Calculated properties

At the r2SCAN, harmonic level, Ti<sub>2</sub>Ag<sub>5</sub>B<sub>2</sub> [P-3m1] (element: Ag) shows a 1D u<sub>rms</sub>(Ag) at 298 K (r2SCAN) of 0.101 angstrom.